Calculated properties

Calculations on boron diffusing interstitially in niobium disilicide (P6$_2$22) (in the fastest direction, within the (001) plane) with r2SCAN + harmonic transition-state theory (remark: not checked against measurements) yield a log₁₀ D (D in m²/s) at 100 °C of -35.8, a log₁₀ D (D in m²/s) at 400 °C of -22.4, a log₁₀ D (D in m²/s) at 800 °C of -16.2, a diffusion activation energy Q (from the slope of the Arrhenius plot at 400 °C) of 2.23 eV and a base-10 logarithm of the Arrhenius prefactor for diffusion in m²/s at 400 °C of -5.7.